Task: estimate the r²SCAN+rVV10 result for CaLa3ON3 (space group I-43m).
Answer: density 6.12 g/cm³, energy above competing phases 46 meV/atom and cohesive energy 5.99 eV/atom

Task: estimate the r²SCAN+rVV10 result for RbSbB$_{6}$O$_{12}$ (space group R-3).
Answer: density 2.88 g/cm³, energy above competing phases 31 meV/atom and cohesive energy 6.17 eV/atom

Task: estimate the r²SCAN+rVV10 result for CsScSn$_{2}$O$_{6}$ (space group C2/m).
Answer: density 5.50 g/cm³, energy above competing phases 13 meV/atom and cohesive energy 5.32 eV/atom

Task: estimate the DFT-r2SCAN result for Mg$_{2}$ZrTl (space group P4/mmm).
Answer: density 6.62 g/cm³, energy above competing phases -37 meV/atom, cohesive energy 2.95 eV/atom and states at Fermi level 0.42 per eV per atom

Q: What does DFT-r2SCAN give for tetragonal B4 Fe4 Zn1 (space group P-4m2)?
A: The density is 6.99 g/cm³, the energy above competing phases is 25 meV/atom, the cohesive energy is 5.20 eV/atom and the states at Fermi level is 0.40 per eV per atom.

Task: estimate the r²SCAN+rVV10 result for NaBP$_{2}$O$_{7}$ (space group P-1).
Answer: density 2.49 g/cm³ and cohesive energy 5.59 eV/atom

Task: estimate the DFT-r2SCAN result for AgYTe$_{2}$ (space group P3m1).
Answer: density 5.88 g/cm³, energy above competing phases 18 meV/atom and cohesive energy 3.96 eV/atom
Measurements on it find a density of 6.6 g/cm³ (trigonal, CuScS2 type, X-ray).

Task: estimate the DFT-r2SCAN result for lithium tungstate (space group P2/c).
Answer: density 5.90 g/cm³, energy above competing phases 78 meV/atom and cohesive energy 5.56 eV/atom

Task: estimate the DFT-r2SCAN result for TlCdAsTe$_{3}$ (space group R3m).
Answer: density 6.53 g/cm³, energy above competing phases 66 meV/atom and cohesive energy 2.36 eV/atom

Q: What does DFT-r2SCAN give for ZrBeB (space group I4$_{1}$md)?
A: The density is 5.24 g/cm³, the cohesive energy is 5.85 eV/atom and the states at Fermi level is 0.41 per eV per atom.

Task: estimate the DFT-r2SCAN result for Zn2HfO(PO4)2 (space group I4cm).
Answer: density 4.67 g/cm³, energy above competing phases 101 meV/atom and cohesive energy 5.43 eV/atom

Task: estimate the DFT-r2SCAN result for BaPbSnO$_{3}$ (space group P2$_{1}$/m).
Answer: density 6.00 g/cm³, energy above competing phases 336 meV/atom and cohesive energy 4.49 eV/atom

Task: estimate the DFT-r2SCAN result for Na$_{7}$Ca$_{5}$O$_{4}$ (space group R-3m).
Answer: density 1.84 g/cm³, energy above competing phases 72 meV/atom, cohesive energy 3.37 eV/atom and states at Fermi level 0.31 per eV per atom

Task: estimate the DFT-PBEsol result for YNbCo$_{2}$Ge$_{2}$Si$_{2}$ (space group Immm).
Answer: density 6.88 g/cm³ and states at Fermi level 0.46 per eV per atom

Q: What does DFT-r2SCAN give for SrRh2BP (space group P4/nmm)?
A: The density is 6.53 g/cm³, the energy above competing phases is 26 meV/atom, the cohesive energy is 5.29 eV/atom and the states at Fermi level is 0.47 per eV per atom.

Task: estimate the DFT-r2SCAN result for SmBiO2S (space group P3m1).
Answer: density 7.74 g/cm³ and energy above competing phases 36 meV/atom